DFT results

Q: What does r2SCAN+rVV10 give for H-terminated Ge(111) (one H per top Ge atom) with 0.8 HF per nm² adsorbed (1.25 nm² supercell) (remark: a rebuilt layer, which a real surface needn't reach)?
A: The average Bader charge, before surface modification, on surface Ge atoms that receive 1 added F is 0.00 e, the ⟨q_Bader⟩ after modification, surface Ge coordinated by 1 added F is 0.67 e, the starting mean length of the surviving Ge–Ge back bonds at surface Ge to which 1 added F will be bonded is 2.438 angstrom and the mean d(Ge–Ge) of intact back bonds, post-modification, surface Ge with 1 added F is 2.468 angstrom.

Q: What does r2SCAN+rVV10 give for 4H-SiC(11-20) with 0.9 HCl nm⁻² adsorbed on the initially clean surface (1.07 nm² supercell)?
A: The average Bader charge, before surface modification, on surface Si atoms that receive 1 added Cl is 2.76 e, the ⟨q_Bader⟩ after modification, surface Si coordinated by 1 added Cl is 2.95 e, the starting mean length of the surviving Si–C back bonds at surface Si to which 1 added Cl will be bonded is 1.796 angstrom and the average backbond length to C after the modification for surface Si bound to 1 of the added Cl (intact backbonds only) is 1.864 angstrom.